Calculated properties

With r2SCAN+U, we obtain for Mn₃Ga₂O₈ (space group C2/m, #12) (at 300 K) a grain-interior phonon thermal conductivity parallel to a at 100 nm grain size of 5.5 W/m-K, a b-axis lattice thermal conductivity of a single 100 nm grain of 10 W/m-K and a c-axis lattice thermal conductivity of a single 100 nm grain of 5.2 W/m-K. With DFT-r2SCAN, we obtain for KTeF₅ (space group Pbcm, #57) a frequency of the strongest IR mode of 479 cm^-1, an intensity of the strongest IR band of 422 km/mol, a total infrared intensity of 1458 km/mol and a highest polar longitudinal optical phonon frequency of 630 cm^-1. Calculations on Ga₃AlO₆ (space group P1̄, #2) with DFT-r2SCAN yield a hole Fröhlich polaron binding energy of 412 meV and a large-polaron binding energy for electrons of 106 meV. With HSE06 with spin–orbit coupling, we obtain for conduction-band electrons in CsSnPS₄ (space group Pnma, #62) a S at carrier concentration 1e+18 cm⁻³ and T = 600 K of -678 μV K⁻¹, a S at carrier concentration 1e+19 cm⁻³ and T = 600 K of -479 μV K⁻¹, a S at carrier concentration 1e+20 cm⁻³ and T = 600 K of -280 μV K⁻¹ and a S at carrier concentration 1e+21 cm⁻³ and T = 600 K of -86 μV K⁻¹. Calculations on Li2TaNbO6 (space group R3) (at 600 K) with DFT-r2SCAN yield a third-order force as a percentage of the second-order force for classical thermal displacements of 22, a Γ_4ph as a percentage of Γ_total for heat-carrying phonons of 12 and a percentage of lattice thermal conductivity from wave-like tunnelling of 26. With DFT-r2SCAN, we obtain for YAgSn (space group P6₃mc, #186) a median phonon energy weighted by contribution to the resistivity at 77 K of 10 meV. With r2SCAN+rVV10, we obtain for LiTl₂CuSe₄ (space group I4̄, #82) a root-mean-square displacement of selenium along the c axis at 298 K of 0.126 Å and an rms displacement of Se perpendicular to c at 298 K of 0.126 Å. With HSE06 with spin–orbit coupling, we obtain for conduction-band electrons in AgBiMo₂O₈ (space group I4̄, #82) a peak τ-scaled power factor σS²/τ at 300 K of 10 ×10¹⁰ W/(m K² s), a peak τ-scaled power factor σS²/τ at 600 K of 25 ×10¹⁰ W/(m K² s) and a peak τ-scaled power factor σS²/τ at 900 K of 35 ×10¹⁰ W/(m K² s).